orthorhombic NpLi2O4 (Imma) by r²SCAN => modulus of the Np atomic spin moment with SO coupling 0.84 Bohr magnetons
rhombohedral Sn3AgK2S8 (R3m) by r²SCAN+rVV10 => modulus of the Ag atomic spin moment with SO coupling 0.25 Bohr magnetons
Rh2MnSb (I4/mmm) by r²SCAN => modulus of the Rh atomic spin moment with SO coupling 0.25 Bohr magnetons, modulus of the Mn atomic spin moment with SO coupling 3.98 Bohr magnetons, total spin moment (SOC included) 4.47 μB per formula unit
triclinic Co3Cu3Te2O16 (P1) by r²SCAN+U => modulus of the Co atomic spin moment with SO coupling 0.11 Bohr magnetons
KTl2RuCl6 (Pmmn) by r²SCAN+rVV10 => modulus of the Ru atomic spin moment with SO coupling 0.71 Bohr magnetons
monoclinic NpSr2KBr8 (P2/m) by r²SCAN+rVV10 => modulus of the Np atomic spin moment with SO coupling 3.63 Bohr magnetons, total spin moment (SOC included) 3.88 μB per formula unit
monoclinic MnZnAc2O6 (C2/m) by r²SCAN+U => modulus of the Mn atomic spin moment with SO coupling 2.62 Bohr magnetons
CrPoO2 (R-3m) by r²SCAN+U => modulus of the Cr atomic spin moment with SO coupling 2.58 Bohr magnetons, total spin moment (SOC included) 3.05 μB per formula unit